DFT results

Q: What does DFT-PBEsol give for Ba3Al2TiO8 in Cm (+1% biaxial strain in the (001) plane)?
A: The distance from oxygen to the furthest atom in its first coordination sphere is 2.059 angstrom and the ε_zz (z normal to the (001) plane) is -1.050 %.

Q: What does DFT-PBEsol give for Pb2CuIn in P4/mmm?
A: The direction-averaged ρλ is 9.483 10⁻¹⁶ Ω m², the in-plane ρλ product is 9.776 10⁻¹⁶ Ω m², the c-axis resistivity–mean free path product is 8.947 10⁻¹⁶ Ω m², the Poisson's ratio from the Hill-averaged bulk and shear moduli is 0.421, the longitudinal acoustic velocity (polycrystalline average) is 2.599 km s⁻¹ and the polycrystalline transverse sound velocity is 0.961 km s⁻¹.

Q: What does DFT-PBEsol give for MnFeCoNi5 in Pmm2 (+1.2% biaxial strain in the (001) plane)?
A: The a-axis lattice constant is 3.516 angstrom, the b-axis length is 3.573 angstrom, the lattice parameter c is 6.873 angstrom, the mass density is 8.907 g cm⁻³, the mean nearest-neighbour distance is 2.446 angstrom and the shortest Fe–neighbor distance in the first coordination shell is 2.415 angstrom.

Q: What does HSE03 give for AgFeF4 in Cmmm?
A: The largest atomic spin magnetic moment is 4.314 μB.

Q: What does MACE-MPA-0 (machine-learned potential) give for Li2ZnO4 in I4_1/amd (remark: doubtful: the cell is unstable against strain in DFT)?
A: The bulk modulus K is 72 GPa.

Task: estimate the rigid-ion Morse (force field) result for MgNiO2 in C2/m.
Answer: minimum optical phonon frequency ω_min at the Γ point (imaginary modes negative) 153.8 cm^-1

Q: What does MACE-MPA-0 (machine-learned potential) give for Ge3Si3N8 in R3 (-0.5% biaxial strain in the (0001) plane)?
A: The mean atomic volume is 11 Å³/atom.

Task: estimate the rSCAN result for B2AsN in R3m.
Answer: mean atomic volume 10 Å³/atom

Q: What does PET-OMAD-S (machine-learned potential) give for PtAu in R-3m?
A: The heat of formation is 0.0 eV/atom.

Q: What does DFT-PBE give for TaReS2Se2 in P-6m2?
A: The DOS within ~0.2 eV of E_F is 0.766 states/eV per atom.

Task: estimate the RPBE result for KCuTiN2 in P-4m2.
Answer: calculated minimum vertical band gap 1.378 eV

Task: estimate the PBE0@PBE result for In2AlGaO6 in Cm (+1.5% biaxial strain in the (001) plane, other dimensions held).
Answer: calculated minimum vertical band gap 4.347 eV

Q: What does PET-MAD-S 1.6 (machine-learned potential) give for BaAl4Si3 in P4/mmm?
A: The heat of formation is -0.1 eV/atom.

Task: estimate the HSE06@PBE result for rutile HfO2 (+1.5% biaxial strain in the (001) plane).
Answer: calculated energy band gap 5.6 eV
In experiments on unstrained HfO2 (monoclinic, P21/c), the band gap is 5.8 eV.

Task: estimate the DFT-PBE result for RuCo2NiSi8 in R3m (-3% uniaxial strain along [0001]).
Answer: mean ε_trans 1.018 %

Q: What does DFT-PBEsol give for Au4PbSiP4 in Amm2?
A: The DOS within ~0.2 eV of E_F is 0.270 states/eV per atom.